First-principles data

We ran LDA on a freestanding sheet of HfSSe (+1% biaxial strain in its plane) and found that its electron affinity χ is 5.29 eV.
When BaCaTi₂O₆ (Pmm2) (+4.5% uniaxial strain along [010], other dimensions held) is calculated with r2SCAN, the average distance from each atom to its closest neighbor is 2.054 Å, the shortest O–neighbor distance in the first coordination shell is 1.816 Å and the first-shell O bond distance (max.) is 2.115 Å.
We ran PBE on copper peroxide (P4₂/mnm) and found that its crystallographic density D_x is 5.371 g/cc, its average distance from each atom to its closest neighbor is 1.915 Å, its cell parameter a is 4.445 Å, its c is 2.990 Å and its minimum nearest-neighbour distance for Cu is 1.915 Å.
We ran PBEsol on SiGe3 (P-4m2) (-3% biaxial strain in the (001) plane) and found that its cell parameter a is 3.848 Å, its c is 5.722 Å, its crystallographic density D_x is 4.822 g/cc, its average distance from each atom to its closest neighbor is 2.388 Å, its shortest Ge–neighbor distance in the first coordination shell is 2.378 Å and its first-shell Ge bond distance (max.) is 2.417 Å.